r²SCAN+rVV10 run on α-cristobalite SiO2(101) surface with 4.9 single silanol groups per nm², gain peak (mostly the O-H stretch of OH bonded to Zr) in the infrared difference spectrum (after less before, reacting groups only, field normal to the surface, 20 cm-1 line width) of the step Zr-O-H* + HfCl4 → Zr-O-HfCl3* + HCl (earlier: ZrCl4 binds at O-H and loses Cl as HCl, then H2O replaces the grafted group's Cl with OH, releasing HCl (three times)), cell area 1.6 nm² (remark: such values missed their lab check in r2SCAN+rVV10; the product may have lower forms) finished: ν̃_harm = 3845 cm-1